ligand-exchange pathway from TaHI<sub>4</sub> + BH<sub>3</sub> to TaH<sub>2</sub>I<sub>3</sub> + BH<sub>2</sub>I in the gas phase; collision-limit rate theory on PW6B95-D3(BJ)//ωB97X-D3(BJ) (remark: not checked against measurements; no saddle was found, and the real rate may be far lower; the pair may be trapped as a complex); upper bound on log10(k<sub>∞</sub>/cm³ molecule⁻¹ s⁻¹) at 100 °C: -17.4; upper bound on log10(k<sub>∞</sub>/cm³ molecule⁻¹ s⁻¹) at 200 °C: -15.4; upper bound on log10(k<sub>∞</sub>/cm³ molecule⁻¹ s⁻¹) at 300 °C: -14.0; upper bound on log10(k<sub>∞</sub>/cm³ molecule⁻¹ s⁻¹) at 400 °C: -13.1
In<sub>2</sub>O<sub>3</sub> in the amorphous state, O atom (bonded to 3 In at 2.07 to 2.21 Å), defect-free, melt-quenched sample 6; LAK on r2SCAN geometries (remark: such values missed their lab check; a learned potential made the glass); C_Q (e²qQ/h) of ¹⁷O: 2.94 MHz
magnesium-doped Hf<sub>0.25</sub>Zr<sub>0.75</sub>O<sub>2</sub> in the polar Pca2_1 phase, Mg on 3.12% of cation sites with compensating V_O on 1.56% of O sites, σ = 0, single SQS configuration, Zr<sub>24</sub>Hf<sub>7</sub>MgO<sub>63</sub>; DFT-PBEsol (remark: not checked against measurements); ε<sub>∞</sub> (mean): 5.34
scandium trialuminide [Pm-3m], L12, [100] uniaxial compression, all other stresses zero; RPBE (remark: not checked against measurements); ideal compressive strength (first maximum of the true stress): 16.5 GPa; compressive engineering strain at peak stress: 11.4 %
parallel bilayer of GaSe-type InS on ZrSe2 midway between AbC AbbA and AbC BccB stacking, anion positions in capital letters, lowest plane first, strained to remove the lattice mismatch; optB86b-vdW (remark: not checked against measurements; sensitive to the choice of valence shells); energy relative to AbC AbbA stacking: 26.37 meV per unit cell; vdW gap d<sub>vdW</sub> (atomic plane to atomic plane): 3.122 Å
H_i in a-In-Hf-Zn-O (In:Hf:Zn = 3:1:2), mean over samples; DD-PBE0 (remark: a learned potential made the glass; not checked against measurements; some of its traps are shallow in r2SCAN, and may ionise in a larger cell); E<sub>CBM</sub> − ε(+1/-1), each charge state in its own ground-state site: 0.01 eV
germanium, point defect Ag<sub>Ge</sub>, lowest-energy configuration for each charge state; DFT-HSE06 (remark: the spin is unsure); change in charged-state formation energy at E<sub>F</sub> = VBM, q = -1, hydrostatic ΔV/V = -1.5%: 37 meV; change in charged-state formation energy at E<sub>F</sub> = VBM, q = -1, hydrostatic ΔV/V = +1.5%: -39 meV; E<sub>f</sub>(ε) − E<sub>f</sub>(0) for charge state q = -1 with E<sub>F</sub> at the VBM, biaxial strain ε = -2% in the (001) plane, most favorable orientation: -202 meV; E<sub>f</sub>(ε) − E<sub>f</sub>(0) for charge state q = -1 with E<sub>F</sub> at the VBM, biaxial strain ε = +2% in the (001) plane, most favorable orientation: -498 meV; change in defect formation energy at -1% strain under uniaxial stress along [110] for charge state -1, most favorable orientation, Fermi level at the VBM: -107 meV; change in defect formation energy at +1% strain under uniaxial stress along [110] for charge state -1, most favorable orientation, Fermi level at the VBM: -123 meV
electron-attachment-induced PH<sub>3</sub> loss from gas-phase Cr(CO)<sub>5</sub>(PH<sub>3</sub>) giving Cr(CO)<sub>5</sub>⁻; ωB97M-V//ωB97X-D3(BJ) (remark: not checked against measurements; the double hybrid and the other functionals disagree); thermochemical threshold at 0 K: -0.50 eV
AlH(CH<sub>3</sub>)<sub>2</sub>* → AlH(CH<sub>3</sub>)* + CH<sub>3</sub>* over IrAl(110) terminated by Al and Ir, PF<sub>3</sub> precoverage 2.9 nm⁻², simulation cell of 1.02 nm² in the surface plane; rev-vdW-DF2 (remark: this method puts whole depositions too far uphill; a bond is so stretched that an adsorbate may be little more than its pieces); ΔE of reaction with adsorbates at infinite separation: -0.38 eV
single Si adatom on Si(100)-(2×1), with one Cl on each dimer atom; DFT-PBEsol (remark: not checked against measurements; the adatom is metastable, as it's lower once it enters or rearranges the surface); adatom binding energy relative to the free atom (negative = bound): -2.697 eV
dissociation of adsorbed HCHO into adsorbed HCO and H on PF<sub>3</sub>-precovered Ru(0001) (2.9 PF<sub>3</sub> per nm²), simulation cell of 1.02 nm² in the surface plane; RPBE//rev-vdW-DF2 (remark: any barrier to entering the layer is left out); saddle-point energy with respect to the gaseous reactant: -0.31 eV
uncoated NiAl(110) substrate, ordered monolayer of the phosphonic acid C6H7O3P (R-PO(OH)2 → RPO3* + H2, R = phenyl), 3.46 molecules per square nanometre, with 2 in the computational cell; rev-vdW-DF2 (remark: this kind of calculation missed its lab check; such changes were mostly too negative; the molecules pull a cation off the surface, and may etch it); overlayer-induced change in work function ΔW: -1.85 eV
intermediate minimum along the reaction coordinate for Nb–O scission by H3PO4 in the water-solvated Nb2O5 model cluster NbO(OH)2-ONbO(OH)2, 3 further explicit waters, etchant at 1 mol/L, a path on which the metal first binds the new group; at this point: with the bond whole and a new group other than water on the metal; ωB97M-V/SMD//B3LYP-D4; Wiberg bond index (WBI) for the Nb-O bond to the departing group: 0.85; IAO charge on the central Nb atom: 1.80 e; intrinsic atomic orbital (IAO) charge of the departing oxygen: -0.76 e
gaseous Ga(iPr)3, name: triisopropylgallium; binary-encounter-Bethe (BEB) theory on G0W0 levels//ωB97X-D3(BJ) (remark: not checked against measurements); electron collisional ionisation rate coefficient in a Maxwellian plasma with kT_e = 2 eV: 8.5e-16 m³/s; electron collisional ionisation rate coefficient in a Maxwellian plasma with kT_e = 3 eV: 6.5e-15 m³/s; electron collisional ionisation rate coefficient in a Maxwellian plasma with kT_e = 5 eV: 4.2e-14 m³/s; electron collisional ionisation rate coefficient in a Maxwellian plasma with kT_e = 10 eV: 2.2e-13 m³/s
amorphous In-Zn-O with In:Zn = 5:1, O atom (neighbours In at 2.09 Å (which has 6 O), In at 2.11 Å (6 O), In at 2.19 Å (5 O); 3.45 Å from the defect) at an O vacancy (charge 0; the missing O was bonded to 4 In; nearest metals In at 2.1 Å, In at 2.2 Å, In at 2.6 Å, In at 2.7 Å and Zn at 3.3 Å), 1 eV broadening applied, energy calibrant: measured ZnO peak; LAK with a full core hole on r2SCAN geometries (remark: not checked against measurements; a learned potential made the glass; the structure isn't a minimum in HSE06); cross section at the 1st of 2 maxima in the O K-edge NEXAFS spectrum: 0.79 Mb; X-ray absorption cross-section σ at the 2nd of 2 O K-edge peaks: 0.71 Mb
Si-O bond breaking by H<sub>2</sub>PO<sub>4</sub>⁻ in the water-solvated Si(CH<sub>3</sub>)<sub>2</sub>(OH)-OSiH<sub>3</sub> cluster model of a low-permittivity organosilicate, 3 extra explicit H2O, [etchant] = 1 M, associative pathway; LC-ωPBE-D3(BJ)/SMD//B3LYP-D4 (remark: this method missed its lab check; the change with temperature is unreliable); common logarithm of the transition-state theory (TST) rate per bond per second in 1 molar etchant at 80 °C: -3.2; common logarithm of the transition-state theory (TST) rate per bond per second in 1 molar etchant at 160 °C: -2.1
parallel-plate capacitor of wurtzite-type Al<sub>0.67</sub>Sc<sub>0.33</sub>N(0001) with both Mo(110) plates grounded, 8 cation planes thick, ordered alloy with zigzag chains of the rarer cation, bcc Mo strained to fit the film, abrupt single-domain model, with Al in place of all the outermost cations at its top interface; LDA on r2SCAN+rVV10 geometries (remark: not checked against measurements); ferroelectric modulation of the two-interface mean electron barrier (P↑ minus P↓): -0.07 eV; net energy change on reversing the polarization from down to up: 0.03 J m⁻²
gaseous SiMe2(NHtBu), name: (tert-butylamido)dimethylsilicon; binary-encounter-Bethe (BEB) theory on G0W0 levels//ωB97X-D3(BJ) (remark: not checked against measurements); total electron impact ionisation cross-section at 8 eV: 0.218 Å²; total electron impact ionisation cross-section at 10 eV: 0.678 Å²; total electron impact ionisation cross-section at 12 eV: 1.43 Å²; total electron impact ionisation cross-section at 15 eV: 3.85 Å²; total electron impact ionisation cross-section at 20 eV: 9.55 Å²; total electron impact ionisation cross-section at 30 eV: 17.5 Å²
V_P near the interface of a HfO<sub>2</sub> layer on the In-terminated InP(001) surface, interface 1, upper (001) surface of InP, cation-terminated, adjoining HfO<sub>2</sub>: site 8.0 Å within InP, bonded to 4 In; DFT-r2SCAN (remark: one site in one model; not converged with the cell's size; the same calculation in HSE06 missed its lab check); effective Hubbard correlation energy U of the defect at charge +2: -0.40 eV; effective Hubbard correlation energy U of the defect at charge +1: 1.12 eV; effective Hubbard correlation energy U of the defect at charge 0: -0.18 eV
beta-PbF<sub>2</sub> (111), reaction Pb(HCOO)* + F* + HCOOH(g) → Pb(HCOO)2* + HF(g) at a top Pb atom (originally bonded to 7 F), lateral cell area of 1.35 nm²; rev-vdW-DF2//r2SCAN+rVV10 (remark: not checked against measurements; may include a rearrangement of the surface); ligand uptake energy (negative = exothermic): 0.23 eV
hafnia [Pca2<sub>1</sub>], point defect W<sub>Hf</sub>, spin magnetic moments of 3 and 2 μB in charge states -1 and -2, respectively; DFT-HSE06 (remark: one charge is never the lowest (negative U); from an extrapolated curve; such barriers missed their lab check, and real ones can be far lower); classical activation energy for electron capture at charge -1, from the CC diagram: 0.05 eV; Marcus electron-capture barrier, q = -1: 0.05 eV
a single Ta adatom at a close-packed step of Al(100); DFT-PBEsol (remark: the same calculation in r2SCAN+rVV10 missed its lab check on metal adatoms; the adatom is metastable, as it's lower once it enters or rearranges the surface); adsorption energy at the step foot, relative to the free atom (negative = bound): -6.399 eV
amorphous In-Zn-O with In:Zn = 1:5, Zn atom (bonded to 4 O at 1.91 to 2.03 Å) (the 3rd highest in coupling of 3 such), defect-free, melt-quenched sample 4; LAK on r2SCAN geometries (remark: such values missed their lab check; a learned potential made the glass); ⁶⁷Zn NQCC (C_Q): -19.3 MHz
HfSiO4 [I41/amd], B on Si's site next to P on Si's site, charge -1, spin 1/2, about C1 symmetry, nucleus: P with 4 O at 1.60 to 1.68 Å, part of the defect and with the most spin; r2SCAN on HSE06 geometries (remark: this charge is never the stable one); Voronoi spin population of the atom: 0.478 electrons